At the r2SCAN meta-GGA level, spinel CdIn2O4 (space group Fd-3m) shows a calculated Kane parameter E$_p$ for the transition across the lowest direct bandgap of 0.00 eV.

At the r2SCAN+rVV10 level, BaAg$_2$S$_2$ (space group No. 166) shows a calculated Kane parameter E$_p$ for the transition across the lowest direct bandgap of 3.98 eV and a calculated energy of the absorption threshold above the fundamental gap of 0.19 eV.

At the r2SCAN+rVV10 level, CsNbO2F2 (space group P4/mmm) (gap: HSE06, wavelength: 589, thickness: 500) shows a calculated Kane parameter E$_p$ for the transition across the lowest direct bandgap of 4.10 eV.

At the r2SCAN meta-GGA level, Ba2(O2)F2 (space group C2/m) (gap: HSE06, wavelength: 589, thickness: 500) shows a calculated Kane parameter E$_p$ for the transition across the lowest direct bandgap of 0.00 eV.

At the r2SCAN+D4 level, SbSiTe3 (space group R-3) shows a calculated Kane parameter E$_p$ for the transition across the lowest direct bandgap of 0.85 eV and a calculated energy of the absorption threshold above the fundamental gap of 0.29 eV.

At the r2SCAN+rVV10 level, KLiBe$_2$F$_6$ (space group No. 79) (gap: HSE06, wavelength: 589, thickness: 500) shows a calculated Kane parameter E$_p$ for the transition across the lowest direct bandgap of 0.01 eV.

According to r2SCAN meta-GGA, RbPd$_2$Se$_3$ (space group No. 164) has a calculated Kane parameter E$_p$ for the transition across the lowest direct bandgap of 0.35 eV.

At the r2SCAN meta-GGA level, 2H-MoTe$_2$ (space group No. 194) shows a calculated Kane parameter E$_p$ for the transition across the lowest direct bandgap of 1.45 eV.